Crystal  Symmetry  System  Method  Remark  Result
W diffusion along the coincidence interface of Ru(0001) with N-terminated wurtzite AlN(000-1)  -  4:3 coincidence cell, rotation angle 30°, AlN strained by 0.5% and 0.5%  RPBE  the same calculation in r2SCAN missed its lab check; an idealized interface  activation energy including any defect formation (along [2-1-10]) 2.90 eV; activation energy including any defect formation (along [01-10]) 2.90 eV; activation energy in the easiest direction minus the bulk's -2.01 eV; activation energy in the easiest direction minus the bulk's, plus the segregation energy -2.35 eV
α-cristobalite SiO₂(101) surface with 4.9 single silanol groups per nm²  -  O atom (in C6H15O6Si; bonded to C and O) of the adsorbed product of the step O-Si(OEt)3* + O3 → O-Si(OEt)2(OCHMe-OOOH)* (earlier: Si(OEt)4 binds at O-H and loses OEt as EtOH), 0.61 nm⁻² coverage  HSE06 ΔSCF on r2SCAN+rVV10 geometries  its lab check passed, but had no case like this; the product may have lower forms  core-level O 1s binding energy (from the vacuum level of the adsorbate-free surface, calibrated to one measured line) 539.65 eV; core-level O 1s binding-energy shift (relative to the substrate's own line) 1.70 eV
extra oxygen atom in an interstitial position near the boundary between HfO₂ (amorphous) and MoS₂ (monolayer)  -  0.1 Å into the monolayer MoS2 from interface 2, bonded to 3 Hf at charge +2, bonded to 3 Hf at charge -2, Fermi level at the VBM of monolayer MoS2, against O2 molecules  r2SCAN+rVV10  one site in one model; the defect moves or rebonds away from this site; its depth differs with its charge; not checked against measurements  formation energy (charge -2) 2.06 eV
sapphire (alumina)  -  Rh_Al, charge -2, spin 1, about C3 symmetry, nucleus: O with 4 Al at 1.80 to 2.08 Å, 4.25 Å from the atom with the most spin, mean of 3 alike  r2SCAN on HSE06 geometries  -  net spin on the atom (in its Voronoi cell) 0.003 electrons
In-Ga-Zn oxide (amorphous, 2:1:3 metal atomic ratio)  -  In atom (bonded to 5 O; to 6 O without the defect; 3.04 Å from the defect) at interstitial H (charge -1; as H on metal; nearest metals Zn at 1.7 Å, Zn at 1.7 Å, Zn at 2.5 Å, Zn at 2.7 Å and In at 3.0 Å)  HSE06 on r2SCAN geometries  such values missed their lab check, which had only other elements; a learned potential made the glass; usually not the lowest form at this charge; includes a lasting rearrangement of the glass  quadrupole coupling C_Q of ¹¹⁵In -306 MHz
diamond cubic Si  Fd-3m  Al on Si's site next to B on Si's site, net spin 0 μB at charge 0 and 1 μB at charge -1  DD-r2SCAN  -  mass-weighted displacement ΔQ between the charge states (0/-1) 0.51 amu^½ Å; largest displacement of an atom between the charge states (0/-1) 0.07 Å
monoclinic HfO2  P21/c  Sn on Hf's site next to interstitial Li, charge 0, spin 1/2, about C1 symmetry, nucleus: Sn with 6 O at 2.05 to 2.45 Å and 1 Li at 2.40 Å, part of the defect and with the most spin  r2SCAN on HSE06 geometries  this charge is never the stable one  net spin on the atom (in its Voronoi cell) 0.381 electrons
zincite (zinc oxide)  -  Rh_Zn, charge 0, spin 3/2, about C3v symmetry, nucleus: O with 4 Zn at 1.96 to 1.98 Å, 5.01 Å from the atom with the most spin, mean of 6 alike  r2SCAN on HSE06 geometries  -  net spin on the atom (in its Voronoi cell) 0.004 electrons
bixbyite indium oxide  Ia3̄, No. 206  Nᵢ, N_defect = 1e20 cm^-3, charge state +3, free-carrier scattering omitted  PBEsol (partly with r2SCAN force constants) + T-matrix and Boltzmann transport  the same calculation in r2SCAN missed its lab check on dopants that give free carriers; the defect's scattering is probably a little low; rough, as an atom is too loosely held to be harmonic  lattice thermal conductivity at 300 K (with only the defect's force-constant change, as if it had no mass) 8.98 W/(m K)
Ir(111) with 0.25 ML of O in fcc hollows, (2×2)  -  band of the wag of CH2 bonded to two C (2 modes per cell) at the reacting site after the step Ru(EtCp)2 → C14H17Ru* + H* (Ru(EtCp)2 dissociates at a C-H bond of an ethyl's CH3), slab model with a cell area of 1.0 nm²  r2SCAN+rVV10  such values missed their lab check in r2SCAN+rVV10; the product may have lower forms  harmonic wavenumber (intensity-weighted mean) 1307 cm-1
amorphous In-Ga-O with In:Ga = 1:2  -  Ga atom (bonded to 5 O at 1.86 to 2.16 Å), quenched structure 3, no defects  r²SCAN  such values missed their lab check; a learned potential made the glass  quadrupole coupling C_Q of ⁷¹Ga 12.9 MHz; field-gradient asymmetry η 0.81
wet-etch step in which H₃PO₄ in water breaks the Si-O bond of the SiO₂ cluster model Si(OH)₃-OSi(OH)₃  -  no extra explicit waters, [etchant] = 1 mol/L, by an associative mechanism  r2SCAN-D4/SMD//B3LYP-D4  this method missed its lab check; the vibrations don't confirm a saddle  Gibbs energy of the second transition state relative to the separated reactants (Si-O breaks, 25 °C) 65.7 kJ/mol